DFT results

| formula | symmetry | case | theory | result |
|---|---|---|---|---|
| Fe2NiB | I-4 | +1% uniaxial strain along [001] | PBEsol | density of states N(E) averaged over approximately E$_F$ ± 0.4 eV 0.931 states/eV per atom; spin polarization around the Fermi energy -18.26 %; largest single-site spin moment (m$_{max}$) 1.878 μB; energy relative to the unstrained structure 1.053 meV/atom; uniaxial normal stress (compression negative) 3.459 GPa |
| hexagonal W$_3$ZrS$_8$ | P$\bar{6}$m2 | - | LDA (VWN) | density of states N(E) averaged over approximately E$_F$ ± 0.4 eV 0.145 states/eV per atom |